With MN12-SX, we obtain for AsSeCl [C2/m] a calculated band gap of 1.66 eV.

With r²SCAN+D3(BJ), we obtain for TaPtSe3Te [Cm] (-3.6% biaxial strain in the (100) plane) an E(ε) − E(0) of 25.89 meV/atom and an average in-plane normal stress (+ tensile, − compressive) of -5.074 GPa.

With PET-OMAD-S (machine-learned potential), we obtain for Ti3C2N [I4/mmm] (remark: without LO-TO splitting) a highest phonon wavenumber at q = 0 (without LO–TO splitting) of 657 cm-1.

Calculations on ordered In0.4Al0.6As0.6P0.4 [Imm2] with DFT-PBEsol yield a min. optical phonon freq. at Γ (imag. as negative) of 50.44 cm-1, a mean κ_lat (T = 300 K) of 17.22 W m-1 K-1 and a κl,avg (300 K, no isotope scattering) of 17.25 W m-1 K-1.